Simulation summary

1. RuSi (ruthenium monosilicide) (space group Pm$\bar{3}$m, No. 221), free-standing [100] nanowire (d = 0.57 nm), longitudinal transport at 300 K, one 6-atom Ru$_3$Si$_3$ unit per period: PBEsol + non-self-consistent spin-orbit coupling on rescaled r2SCAN geometries (remark: not checked against measurements) ballistic conductance 2.54 G₀, ballistic conductance per cross-sectional area 0.775 ×10¹⁵ S/m², ratio to the bulk's ballistic conductance per area 1.76, ratio to the bulk's conductivity (at the same constant relaxation time) 0.743
2. TaAs (space group I41md), free-standing 1.28 nm diameter [110] nanowire, 36 atoms per repeat, as Ta18As18, 300 K, current along the wire: RPBE on rescaled r2SCAN geometries (remark: not checked against measurements; partly reconstructed from the ideal cut; the k-mesh may miscount a channel) ballistic conductance (Fermi level shifted by -0.2 eV) 4.96 G₀, ballistic conductance (Fermi level shifted by -0.1 eV) 4.51 G₀, ballistic conductance (Fermi level shifted by +0.1 eV) 4.07 G₀, ballistic conductance (Fermi level shifted by +0.2 eV) 3.33 G₀
3. RhSi (rhodium monosilicide) (space group P2$_1$3, No. 198), free-standing [110] nanowire (d = 1.16 nm), longitudinal transport at 300 K, one 54-atom Rh$_{27}$Si$_{27}$ unit per period: r2SCAN meta-GGA (remark: not checked against measurements) ballistic conductance (Fermi level shifted by -0.2 eV) 1.81 G₀, ballistic conductance (Fermi level shifted by -0.1 eV) 2.57 G₀, ballistic conductance (Fermi level shifted by +0.1 eV) 2.50 G₀, ballistic conductance (Fermi level shifted by +0.2 eV) 2.51 G₀
4. RhAl (rhodium aluminide) (space group Pm$\bar{3}$m, No. 221), free-standing [110] nanowire (d = 1.2 nm), longitudinal transport at 300 K, one 36-atom Al$_{18}$Rh$_{18}$ unit per period: r2SCAN meta-GGA (remark: not checked against measurements; a slightly lower magnetic state may exist) ballistic conductance 9.86 G₀, ballistic conductance per cross-sectional area 0.677 ×10¹⁵ S/m², ratio to the bulk's ballistic conductance per area 1.65, ratio to the bulk's conductivity (at the same constant relaxation time) 1.02
5. PtAl (space group P213), free-standing 0.87 nm diameter [100] nanowire, 20 atoms per repeat, as Al10Pt10, 300 K, current along the wire: r2SCAN meta-GGA (remark: not checked against measurements) ballistic conductance 2.27 G₀, ballistic conductance per cross-sectional area 0.296 ×10¹⁵ S/m², ratio to the bulk's ballistic conductance per area 1.46, ratio to the bulk's conductivity (at the same constant relaxation time) 0.821
6. Ag (metallic silver) (space group Fm$\bar{3}$m, No. 225), free-standing [111] nanowire (d = 1.31 nm), longitudinal transport at 300 K, 55 atoms per period: RPBE on rescaled r2SCAN geometries (remark: not checked against measurements; the k-mesh may miscount a channel) ballistic conductance (Fermi level shifted by -0.2 eV) 8.21 G₀, ballistic conductance (Fermi level shifted by -0.1 eV) 9.56 G₀, ballistic conductance (Fermi level shifted by +0.1 eV) 9.03 G₀, ballistic conductance (Fermi level shifted by +0.2 eV) 10.4 G₀
7. Rh (elemental rhodium) (space group Fm$\bar{3}$m, No. 225), free-standing [100] nanowire (d = 0.64 nm), longitudinal transport at 300 K, 9 atoms per period: PBEsol on rescaled r2SCAN geometries (remark: not checked against measurements; functionals differ widely on its moments; very sensitive to the Fermi level) ballistic conductance (Fermi level shifted by -0.2 eV) 4.84 G₀, ballistic conductance (Fermi level shifted by -0.1 eV) 4.46 G₀, ballistic conductance (Fermi level shifted by +0.1 eV) 4.33 G₀, ballistic conductance (Fermi level shifted by +0.2 eV) 4.49 G₀
8. TiSi$_2$ (titanium disilicide) (space group Fddd, No. 70), free-standing [001] nanowire (d = 0.79 nm), a shortest and c longest, Ti$_{10}$Si$_{20}$ per period, 30 atoms in total, 300 K, current parallel to the wire: RPBE on rescaled r2SCAN geometries (remark: not checked against measurements; partly reconstructed from the ideal cut) ballistic conductance (Fermi level shifted by -0.2 eV) 1.36 G₀, ballistic conductance (Fermi level shifted by -0.1 eV) 1.53 G₀, ballistic conductance (Fermi level shifted by +0.1 eV) 0.897 G₀, ballistic conductance (Fermi level shifted by +0.2 eV) 1.45 G₀
9. NiAl (space group Pm-3m), free-standing 1.27 nm diameter [111] nanowire, 54 atoms per repeat, as Al27Ni27, 300 K, current along the wire: r2SCAN meta-GGA (remark: not checked against measurements) ballistic conductance 12.2 G₀, ballistic conductance per cross-sectional area 0.743 ×10¹⁵ S/m², ratio to the bulk's ballistic conductance per area 0.687, ratio to the bulk's conductivity (at the same constant relaxation time) 0.469
10. WSi$_2$ (tungsten silicide) (space group I4/mmm, No. 139), free-standing [110] nanowire (d = 0.48 nm), longitudinal transport at 300 K, one 6-atom W$_2$Si$_4$ unit per period: RPBE on rescaled r2SCAN geometries (remark: not checked against measurements; partly reconstructed from the ideal cut; run without spin, though it may be magnetic) ballistic conductance 2.24 G₀, ballistic conductance per cross-sectional area 0.958 ×10¹⁵ S/m², ratio to the bulk's ballistic conductance per area 7.21, ratio to the bulk's conductivity (at the same constant relaxation time) 5.33
11. Co (cobalt metal) (space group Fm$\bar{3}$m, No. 225), free-standing [100] nanowire (d = 0.73 nm), longitudinal transport at 300 K, 14 atoms per period: RPBE on rescaled PBEsol geometries (remark: not checked against measurements) ballistic conductance 4.93 G₀, ballistic conductance per cross-sectional area 0.865 ×10¹⁵ S/m², ratio to the bulk's ballistic conductance per area 0.526, ratio to the bulk's conductivity (at the same constant relaxation time) 0.593, share of the ballistic conductance in the majority spin channel 42 %
12. Al$_3$Sc (scandium trialuminide) (space group Pm$\bar{3}$m, No. 221), free-standing [110] nanowire (d = 1.16 nm), longitudinal transport at 300 K, one 36-atom Al$_{27}$Sc$_9$ unit per period: r2SCAN meta-GGA (remark: not checked against measurements) ballistic conductance 5.26 G₀, ballistic conductance per cross-sectional area 0.383 ×10¹⁵ S/m², ratio to the bulk's ballistic conductance per area 0.671, ratio to the bulk's conductivity (at the same constant relaxation time) 0.190
13. Pt (platinum) (space group Fm$\bar{3}$m, No. 225), free-standing [111] nanowire (d = 0.44 nm), longitudinal transport at 300 K, 7 atoms per period: RPBE on rescaled PBEsol geometries (remark: not checked against measurements) ballistic conductance 2.27 G₀, ballistic conductance per cross-sectional area 1.09 ×10¹⁵ S/m², ratio to the bulk's ballistic conductance per area 0.550, ratio to the bulk's conductivity (at the same constant relaxation time) 0.454, share of the ballistic conductance in the majority spin channel 65 %
14. CoSi$_2$ (cobalt disilicide) (space group Fm$\bar{3}$m, No. 225), free-standing [110] nanowire (d = 0.46 nm), longitudinal transport at 300 K, one 5-atom Co$_2$Si$_3$ unit per period: RPBE on rescaled r2SCAN geometries (remark: not checked against measurements; functionals differ widely on its moments) ballistic conductance 2.55 G₀, ballistic conductance per cross-sectional area 1.16 ×10¹⁵ S/m², ratio to the bulk's ballistic conductance per area 1.48, ratio to the bulk's conductivity (at the same constant relaxation time) 1.19, share of the ballistic conductance in the majority spin channel 23 %
15. Nb (columbium) (space group Im$\bar{3}$m, No. 229), free-standing [100] nanowire (d = 1.32 nm), longitudinal transport at 300 K, 25 atoms per period: RPBE on rescaled r2SCAN geometries (remark: not checked against measurements; functionals differ widely on its moments; the k-mesh may miscount a channel) ballistic conductance (Fermi level shifted by -0.2 eV) 22.9 G₀, ballistic conductance (Fermi level shifted by -0.1 eV) 26.9 G₀, ballistic conductance (Fermi level shifted by +0.1 eV) 25.3 G₀, ballistic conductance (Fermi level shifted by +0.2 eV) 21.1 G₀
16. NiSi$_2$ (nickel disilicide) (space group Fm$\bar{3}$m, No. 225), free-standing [100] nanowire (d = 0.43 nm), longitudinal transport at 300 K, one 6-atom Ni$_2$Si$_4$ unit per period: RPBE on rescaled r2SCAN geometries (remark: not checked against measurements; partly reconstructed from the ideal cut; gapped, so only thermal carriers conduct and the value is very unsure) ballistic conductance 0.278 G₀, ballistic conductance per cross-sectional area 0.144 ×10¹⁵ S/m², ratio to the bulk's ballistic conductance per area 0.253, ratio to the bulk's conductivity (at the same constant relaxation time) 0.0972